MgCd5Se4Te2 (P3m1), Bi substituting for Se (site 3 of 4), 1 in 12 | OFR2 (remark: doubtful: the moment doesn't fit the electron count, so bands are partly filled on this k-mesh) | net spin moment of the cell: 0.531 μB | largest spin moment on one atom: 0.126 μB
Ir1 Li2 Si3 (P6_3/mmc) | MS-PBEl | density of states within about 0.4 eV of the Fermi level: 0.275 states/eV per atom
ordered Cd0.6Zn0.4Se0.2Te0.8 (Imm2), (010) face, 8.8 Å thick film | WC | electron affinity: 3.75 eV
monoclinic AlNbO4 (C2/m), (110) surface, 7.2 Å film | HSE06 | mean distance to the nearest neighbour: 1.798 Å | distance between the film's outermost nuclei: 6.283 Å | shortest distance between two atoms: 1.772 Å
In2 O1 Sc6 (Fm-3m), neutral vacant oxygen site, 36-atom supercell | PBEsol | density of states within about 0.4 eV of the Fermi level: 1.041 states/eV per atom
Ca1 Cl3 Rb1 (R3c), neutral vacant rubidium site, 30-atom supercell | r2SCAN | computed widest gap near the Fermi level: 6.069 eV | computed gap between filled and empty levels: 0.000 eV
IrNi2InB (P2/m) | SG4 | density of states within about 0.4 eV of the Fermi level: 0.469 states/eV per atom
ordered Ga0.8Al0.2As (I-4), (100) face, 13.5 Å thick film | PBEsol | electron affinity: 3.73 eV
Fe4 Ru1 Si7 (I4/mmm), closely spaced dopants | HSE06 (remark: doubtful: it includes the strain energy of another functional's geometry) | interaction energy of the pair (negative for attraction): 0.428 eV
O2 Sb2 Se3 Sr2 (C2/m) | PBEsol | energy of formation: -1.56 eV per atom
Ag1 Mn1 Sn1 Te3 (P2_1/m), (010) face, 8.1 Å thick film | HSE06 (remark: doubtful: it includes the strain energy of another functional's geometry) | surface energy: 0.23 J/m²
ordered PbSnSe0.5Te1.5 (R-3m), (10-10) face, 6.4 Å thick film | LDA | electron affinity: 4.54 eV
B3 Co6 Ge1 Hf3 Si2 (Fmm2) | HSE06 | energy of formation: -0.46 eV per atom
Cr2 S4 Zr1, (001) surface slab, approximately 11 Å thick, indexed in the ordered unit cell, with O on the outermost S sites | PBEsol | density of states within about 0.2 eV of the Fermi level: 0.356 states/eV per atom | spin polarisation near the Fermi level: 0.34 % | largest spin moment on one atom: 2.466 μB
Al2 Ca1 O4 (P2_1/m), lead-for-calcium substitution, 1 out of 4 | GW (G₀W₀@r2SCAN) | computed widest gap near the Fermi level: 6.110 eV | computed gap between filled and empty levels: 6.110 eV
Co4 Cu1 Ni8 (C2/m) | EAM (force field) (remark: without LO-TO splitting) | top optical phonon: 310 cm⁻¹
In2 La1 Mg1 Pd4 (R-3m), lithium-for-magnesium substitution, 1 out of 4 | r2SCAN | density of states within about 0.4 eV of the Fermi level: 0.467 states/eV per atom
Fe5 Ga2 Mn5 (C2/m) | r2SCAN | density of states within about 0.4 eV of the Fermi level: 0.863 states/eV per atom | spin polarisation near the Fermi level: -6.72 % | largest spin moment on one atom: 3.047 μB
Al2 In4 N1 P5 (Pm), germanium-for-aluminum substitution (site 2 of 2), 1 out of 4 | HSE06 | substitution energy: 1.90 eV
Br6 Ca1 In1 Pb1 Tl1 (R3) | mBEEF | volume: 38.2 Å³ per atom
ZrTeHI (R3m), sheet, 4 layers | r2SCAN+D3(BJ) | height between the outermost atoms: 26.64 Å | mean spacing of the layers: 7.538 Å
Cd1 O6 Sn3 Zn2 (Pm), neutral vacant zinc site (4-fold site), 24-atom supercell | HISS | computed widest gap near the Fermi level: 1.458 eV | computed gap between filled and empty levels: 1.458 eV
Al2 Cu3 Ga1 Se6 (C2), cobalt-for-aluminum substitution (site 1 of 3), 1 out of 8 | r2SCAN | lattice constant a: 7.899 Å | lattice constant b: 11.07 Å | lattice constant c: 12.49 Å | mean distance from the doped site to its 4 nearest neighbours: 2.382 Å | change in volume per atom: -0.362 %
Cu1 Pd2 Y1 (Fmmm) | r2SCAN | density of states within about 0.4 eV of the Fermi level: 0.285 states/eV per atom
Al3 Cu1 Ti2 (P6_3/mmc) | HSE06 | net moment: 0.30 μB per atom
Mn4CuO8 (C2/m), (100) surface, 3.8 Å film | r2SCAN | net moment: 1.00 μB per atom
Al1 Fe1 H6 Na1 (P312), neutral vacant iron site, 72-atom supercell | PBEsol | computed widest gap near the Fermi level: 1.164 eV | computed gap between filled and empty levels: 0.000 eV
Cu1 S3 Sr1 Y1 (Cmcm) | r2SCAN | computed widest gap near the Fermi level: 1.556 eV | computed gap between filled and empty levels: 1.556 eV
Bi2 O2 Se1 (I4/mmm), iron-for-bismuth substitution, 1 out of 10 | LDA | computed gap between filled and empty levels: 0.172 eV
F6 Ra1 Sn1 (R-3) | PBEsol | lowest optical phonon at the zone centre (negative if imaginary): 70.31 cm⁻¹
Ru2 Sc1 Zr1 (Fm-3m) | r2SCAN | lattice constant a: 6.454 Å
Ba1 Ir2 Sn2 (P4/nmm), (100) face, 9.1 Å thick film | rev-vdW-DF2 | work function: 3.80 eV